Simulation summary

| formula | system | functional | closest C(ads)–Si(surf) contact [Å] | closest C(ads)–Co(surf) contact [Å] | closest H(ads)–Co(surf) contact [Å] | longest C–H bond in the adsorbed species [Å] |
|---|---|---|---|---|---|---|
| CH3 adsorbed on Co/Si-terminated CoSi(100) precovered with 1.9 (EtCp) per nm² | 1.56 nm² cell | rev-vdW-DF2 | 1.94 | 2.33 | 1.82 | 1.16 |